- MIM capacitor stack with an amorphous SiO2 dielectric, W(110) electrodes and 1.8 added O atoms per nm²: LAK (remark: one small model of the interface) ΔN_Bader/A of the electrode (positive for electrons gained) -5.30 per nm²
- stack of monoclinic HfO2(001) between TiN(111) electrodes: DFT-r2SCAN (remark: one small model of the interface) ΔN_Bader/A of the electrode (positive for electrons gained) -5.11 per nm²
- a stack of monoclinic HfO2(010) between Mo(110) electrodes with 5.6 more O per nm²: LAK (remark: one small model of the interface) ΔN_Bader/A of the electrode (positive for electrons gained) -7.38 per nm²
- MIM capacitor stack with an amorphous HfO2 dielectric, W(110) electrodes and 6.2 added O atoms per nm²: DFT-HSE06 (remark: one small model of the interface) ΔN_Bader/A of the electrode (positive for electrons gained) -8.08 per nm²
- a stack of orthorhombic Hf0.5Zr0.5O2 between W(001) electrodes: DFT-HSE06 (remark: one small model of the interface) ΔN_Bader/A of the electrode (positive for electrons gained) -1.98 per nm²
- stack of monoclinic HfO2(001) between TaN(001) electrodes: DFT-PBEsol (remark: one small model of the interface) ΔN_Bader/A of the electrode (positive for electrons gained) -1.42 per nm²
- stack of monoclinic HfO2(001) between Ti3AlC(001) electrodes: DFT-PBEsol (remark: one small model of the interface) ΔN_Bader/A of the electrode (positive for electrons gained) -2.82 per nm²
- a stack of monoclinic ZrO2(010) between TiN(001) electrodes with 5.5 more O per nm²: DFT-HSE06 (remark: one small model of the interface) ΔN_Bader/A of the electrode (positive for electrons gained) -6.41 per nm²
- molybdenum-electrode MIM stack, Mo(110)/a-Al2O3/Mo(110): DFT-HSE06 (remark: one small model of the interface) ΔN_Bader/A of the electrode (positive for electrons gained) -2.06 per nm²
- stack of monoclinic HfO2(010) between Pt(111) electrodes: DFT-PBEsol (remark: one small model of the interface) ΔN_Bader/A of the electrode (positive for electrons gained) 0.63 per nm²
- ruthenium-electrode MIM stack, Ru(0001)/a-HfO2/Ru(0001): DFT-HSE06 (remark: one small model of the interface; run without spin) ΔN_Bader/A of the electrode (positive for electrons gained) -0.27 per nm²
- stack of amorphous HfO2 and amorphous SiO2 between TiN(001) electrodes with 1.7 more O per nm²: DFT-PBEsol (remark: one small model of the interface) ΔN_Bader/A of the electrode (positive for electrons gained) -2.23 per nm²
- amorphous Al2O3 between (001)-oriented TaN electrodes: DFT-HSE06 (remark: one small model of the interface) ΔN_Bader/A of the electrode (positive for electrons gained) -0.47 per nm²